Simulation summary

| compound | symmetry | system | theory | remark | result |
|---|---|---|---|---|---|
| a-SiC:H with 42 at.% H (modeled as Si$_{40}$C$_{44}$H$_{60}$) | - | one Xe atom, at one cell's lowest site, centred 2.22 Å from the nearest atom of the undisturbed glass, closest contact Xe to H 2.44 Å, at rest | r2SCAN+rVV10 | the glass is a bond-switching model | harmonic vibrational frequency of the guest's highest mode with the glass atoms frozen 120 1/cm; 2nd highest harmonic vibrational wavenumber of the guest in the rigid glass 70 1/cm; 3rd highest harmonic normal-mode frequency of the gas species with the glass network fixed 50 1/cm |
| gas-phase dissociation InMe2Br → InMe2 + Br | - | - | PBE0-D3(BJ)//ωB97X-D3(BJ) | not checked against measurements | bond dissociation energy (BDE) at 0 K 3.78 eV |
| clean NiSi(010) (Pnma setting, b the shortest axis) | - | Si atom (in C3H9Si; bonded to 3 C, and to Si of the surface) of reacted SiMe3F (split into C3H9Si (on Si) and F (on Si)), coverage 0.89 per nm² | RPBE ΔSCF on r2SCAN+rVV10 geometries | its lab check passed, but had no case like this; the thin slab distorts; the surface is metastable, as it has a lower form; other products may be lower | Si 2p3/2 core-electron binding energy (CEBE) from E$_F$ on a scale anchored to one measured line 99.50 eV; silicon 2p3/2 core-electron binding energy shift (ΔCEBE) from the same level in the substrate -0.17 eV |
| slab model of the monoclinic HfO$_2$ (010) surface (P21/c, free-standing, 12 cation layers) | - | bare | r2SCAN+rVV10 | not checked against measurements | surface energy γ (mean of both faces) 1.82 J/m2; total energy relative to the bulk m-phase (P21/c) 249.2 meV per cation; magnitude of the vacuum potential step across the slab 0.00 eV |
| α-alumina | #167 | point defect Ge$_\text{Al}$, charge 0, spin 1/2, about C3 symmetry, nucleus: O with 3 Al at 1.84 to 1.96 Å and 1 Ge at 1.97 Å, 1.97 Å from the atom with the most spin, mean of 3 alike | DD-PBE0 on HSE06 geometries | this charge is never the stable one | isotropic ¹⁷O hyperfine constant A$_{iso}$ -141 MHz; A$_{dip}$(¹⁷O) (A∥ = A$_{iso}$ + 2A_dip) -20.9 MHz; ¹⁷O quadrupole coupling constant 2.58 MHz; Voronoi spin population of the atom 0.123 electrons |
| gaseous Ta(NtBu)(OH)3 | - | name: (tert-butylimido)trihydroxotantalum | PBE0-D3(BJ)//ωB97X-D3(BJ) | not checked against measurements; the ion is at best metastable | adiabatic electron affinity (EA_a) -0.35 eV; anion VDE 1.04 eV |
| Ge-doped rutile TiO$_2$ (1 Ge replacing Ti in 8 formula units) | - | (101) film clamped to the lattice of IrO2, space group P-1, the ideal rutile cell's axes | DFT-PBEsol | not checked against measurements | a 4.627 Å; length of lattice vector b 4.472 Å; unit-cell dimension c 2.944 Å; volume per f.u. 30.46 Å^3; maximum deviation of the cell angles from 90° 0.3 degrees |
| wurtzite ZnO with 16.7% Li and 16.7% In on the cation sublattice | - | stress-free, one quasi-random Zn32Li8In8O48 cell | DFT (r2SCAN) | the same calculation in r2SCAN+rVV10 missed its lab check | ion-clamped dielectric constant perpendicular to c 4.41; out-of-plane optical dielectric constant (parallel to c) 4.52 |
| Ti$_3$AlC–monoclinic HfO$_2$–Ti$_3$AlC junction with all three layers (001)-oriented | - | Al atom (bonded to 12 Ti at 2.82 to 3.06 Å; 4.1 Å into the electrode from the electrode's outer plane) in a stack | PBEsol ΔSCF on r2SCAN geometries | atoms' shifts narrowly missed their lab check; one small model of the interface; the stack's own moments are left out; the frozen core made Al's shifts 12% off in test molecules | ΔBE (Al 2p, vs. electrode-interior mean) 0.06 eV; initial-state (IS) term of the Al 2p core-level shift (CLS) with the mean line inside the electrode set to zero 0.06 eV; Al 2p ΔBE (screening contribution, vs. electrode-interior average) 0.00 eV |
| pristine Ir(111) | - | C atom (bonded to 3 H and Pt; C-Pt 2.05 Å) of intact adsorbed Pt(MeCp)Me3, coverage 0.98 per nm² | PBEsol ΔSCF on r2SCAN+rVV10 geometries | not checked against measurements; a charge-transfer final state, so the main line may lie higher | C 1s CLS vs. C bonded to 3 H and Pt in gaseous (CH3C5H4)Pt(CH3)3, aligned to the vacuum level by adding the adsorbate-free slab's work function 0.34 eV |
| Hf(NEtMe)4 adsorbed on bare Cu(111) | - | coverage 0.67 per nm², intact | vdW-DF2 | the same calculation in r2SCAN+rVV10 missed its lab check | energy of adsorption, negative when adsorption is favorable -0.92 eV |
| porous organosilica glass (SiCOH) with Me/Si = 2/3 (simulation cell: Si$_{27}$C$_{18}$O$_{45}$H$_{54}$) | - | reaction Si-O + HCl → Si-Cl + H-O of one molecule with one Si-O bond, at one 1.62 Å bond picked as typical, with the attacked Si bonded to 3 O and 1 C, and the leaving O to 2 Si at an angle of 150° to the bond, at the transition state | r2SCAN+rVV10 | the glass is a bond-switching model | interatomic distance from the attacked Si center to the leaving-group O 1.96 Å; distance between the attacked Si and the Cl of the molecule 2.38 Å; distance between the Cl of the molecule and the transferred H 1.92 Å; distance d(O–H) between the leaving and transferred atoms 1.00 Å |
| InGaZnO$_4$ in a low-density amorphous state at 5.24 g/cm³ | - | Zn atom (bonded to 4 O; 3.49 Å from the defect) at an O vacancy holding one H (charge -1; as H on metal; the missing O was bonded to 1 Ga and 2 Zn; nearest metals Zn at 1.3 Å, Zn at 1.6 Å, Ga at 1.7 Å, In at 3.1 Å and Zn at 3.5 Å) | LAK on r2SCAN geometries | such values missed their lab check; a learned potential made the glass; metals trap two of the electrons, and in HSE06 such forms are almost never as stable as charge +1 | C_Q (e²qQ/h) of ⁶⁷Zn -16.9 MHz |
| amorphous 5:1:6 indium-gallium-zinc oxide | - | O atom (neighbours Zn at 2.12 Å (which has 4 O), In at 2.13 Å (5 O), In at 2.16 Å (5 O), Zn at 2.17 Å (5 O); 2.27 Å from the defect) at an O vacancy (charge +2; the missing O was bonded to 1 In and 3 Zn; nearest metals Zn at 2.0 Å, In at 2.3 Å, Zn at 2.4 Å, Zn at 2.5 Å and In at 3.6 Å), 1 eV broadening, energy scale calibrated to ZnO's measured peak | r2SCAN with half a core hole | such values missed their lab check; a learned potential made the glass | O K-edge XAS peak position (5th of 5 peaks) 546.3 eV |
| vacancy-compensated Ga-doped Pca2₁ Hf$_{0.5}$Zr$_{0.5}$O$_2$, Ga on 6.25% of cation sites and vacancies on 1.56% of O sites | - | (111) film at -1% biaxial strain, one quasi-random Hf15Zr15Ga2O63 cell, single domain, axis 1 the long one and 3 along the polarization as counted from fluorite | r2SCAN+rVV10 | not checked against measurements | piezoelectric tensor element e33 -1.65 C/m²; piezoelectric tensor element e31 -1.44 C/m²; piezoelectric tensor element e32 -1.86 C/m²; piezoelectric tensor element e15 -0.22 C/m²; piezoelectric tensor element e24 0.88 C/m² |
| Br$_2$ on OH/H-terminated Si(100)-(2×1), one of each per dimer, with the OH groups all on one side of the dimer row | - | coverage 0.85 per nm², reacted: split into 2 × Br (on Si), 1 Br-Br bond opened | HSE06-D3//r2SCAN+rVV10 | not checked against measurements; other products may be lower | E$_{ads}$ for reactive adsorption from the gas phase (negative if exothermic) -2.94 eV |
| gaseous IrHCl2 | - | - | ωB97M-V//ωB97X-D3(BJ) | the singlet is spin-contaminated, so the true gap may be twice this; strong spin-orbit coupling is left out | energy of the singlet state with respect to the triplet state 21.3 kJ mol⁻¹ |
| wurtzite AlN with Sc on 41.7% of the cation sites, with the dopants filling adjacent basal planes in turn | - | stress-free, Al28Sc20N48 cell, single domain | DFT (r2SCAN) | - | piezoelectric tensor element e33 1.65 C/m²; piezoelectric tensor element e31 -0.51 C/m²; piezoelectric tensor element e15 -0.32 C/m²; e$_{31}$,f -1.38 C/m² |
| decomposition NiCl* ⟶ Ni* + Cl* over Al/Ni-terminated NiAl(110) | - | - | optB88-vdW//rev-vdW-DF2 | the same calculation in rev-vdW-DF2 missed its lab check | E$_{TS}$ − E$_{IS}$, with the adsorbed reactant as initial state 0.44 eV |
| gas-phase ion-pair formation e⁻ + GeMeBr3 → GeMeBr2⁺ + Br⁻ + e⁻ | - | - | r2SCAN-D4//ωB97X-D3(BJ) | not checked against measurements | thermochemical reaction threshold ΔE(0 K) 7.52 eV |
| gaseous MgCl(NH2)⁺ | - | doublet, cation of: amidochloromagnesium | ωB97X-D3(BJ) | - | Hirshfeld charge q(Mg) 0.91 e; Hirshfeld charge q(Cl) -0.27 e; sum of Hirshfeld atomic charges in the amido ligand 0.36 e; unpaired spin population on magnesium from Hirshfeld analysis 0.04; unpaired spin population on chlorine from Hirshfeld analysis 0.00; Hirshfeld N$_α$ − N$_β$ for the amido ligand 0.96 |
| surface reaction SiFN(CH$_3$)$_2$(ad) → N(CH$_3$)$_2$(ad) + SiF(ad) on Si-terminated MoSi$_2$(10$\bar{1}$1) (hexagonal phase) | - | - | RPBE//rev-vdW-DF2 | not checked against measurements | reaction energy E$_{rxn}$, non-interacting separate adsorbates -0.06 eV |
| β-Si$_3$N$_4$(0001) bearing 6.0 NH$_2$ groups and 6.0 NH groups per nm² | - | reaction N-Ta(NtBu)(NEt2)2* + NH3 → N-Ta(NtBu)(NH2)(NEt2)* + HNEt2 (co-reactant's ligand exchange; following N-H* + Ta(NtBu)(NEt2)3 → N-Ta(NtBu)(NEt2)2* + HNEt2; the grafted Ta is bonded to one NH of the surface), 1.50 nm² cell | RPBE//r2SCAN+rVV10 | not checked against measurements | ΔE$_{ads}$ before reaction (negative if bound) 0.07 eV; ΔE$_{rxn}$ from the separated reactants to the separated products -0.60 eV; ΔE$_{rxn}$ from the separated reactants to the separated products, at the most favourable site found -0.57 eV; energy of the adsorbed products relative to the separated reactants, before desorption 0.81 eV; desorption energy E$_{des}$ (gaseous product) -1.42 eV |
| gaseous Hf(C6H7N2)2(NMe2)2 (C6H7N2 has SMILES CN=c1cccc[n-]1) | - | from the crystal with space group Fdd2, 2 formula units per primitive cell, hypothetical packing copied from the Ti analogue | rev-vdW-DF2 | - | electric dipole moment 1.52 D; average Hf-N bond distance 2.194 Å |